DFT results

Sn2CuIn in P4/mmm / DFT-PBEsol / lowest zone-center optical phonon frequency (negative if imaginary): -47.37 1/cm
CaAg2In in P4/mmm / DFT-r2SCAN / lowest zone-center optical phonon frequency (negative if imaginary): 40.70 1/cm
TlSe-type InGaTe2 in I4/mcm / DFT-r2SCAN (remark: doubtful) / lowest zone-center optical phonon frequency (negative if imaginary): -47.60 1/cm
Ba3S2Te in P-3m1 / PET-OMAD-S (machine-learned potential) / lowest zone-center optical phonon frequency (negative if imaginary): 59.25 1/cm / lattice thermal conductivity at 300 K, averaged over x, y and z: 2.374 W m-1 K-1 / phonon thermal conductivity κph in the plane normal to c at 300 K: 2.319 W m-1 K-1 / κph ∥ c at 300 K: 2.485 W m-1 K-1 / directionally averaged lattice thermal conductivity at 300 K without isotope scattering: 2.386 W m-1 K-1